DFT results

HfZrO₄ (Pc), Al_Hf–W_Hf center, polar orthorhombic phase, Hf and Zr in alternate (001) planes, charge -1, spin 1, about C1 symmetry, nucleus: W with 7 O at 1.98 to 2.31 Å, part of the defect and with the most spin; DFT-HSE06 (remark: transition-metal guests' couplings missed their lab check; much of the isotropic part may be the PAW potential's error; the PAW potential made test molecules' isotropic parts too large; the orbital term is left out, and may be large; the isotropic part lacks core polarization; in a test radical the isotropic part was over 25% off the all-electron value); ¹⁸³W hyperfine tensor principal value of smallest magnitude: -164 MHz; ¹⁸³W hyperfine tensor principal value of intermediate magnitude: -192 MHz; largest-magnitude principal value of the ¹⁸³W hyperfine tensor: -196 MHz